Compound & Space group & System & Theory & Remark & Magnetization M [μB/atom] \\
\hline
FeGa2Te4 & P-42m & +2% biaxial strain in the (001) plane & GGA-PBE & - & 0.0 \\
Nb2MnB2 & P4/mbm & spins ferromagnetic & DFT-LDA & - & 0.1 \\
FeCo2Pt & C2/m & - & GGA-PBEsol & - & 1.6 \\
Na2MnCoAs2 & P-4m2 & - & GGA-PBE & doubtful & 0.3 \\